| compound | system | method | remark | segregation energy ΔE_seg from a bulk Mo substitutional site (negative if bound) [eV] |
|---|---|---|---|---|
| Ga at the Σ13 (431)[-111] symmetric tilt grain boundary in bcc Mo | solute swapped for a Mo atom 2.9 Å from the plane of the boundary, one per 1.01 nm² of boundary area | r²SCAN | this method missed its lab check | -0.05 |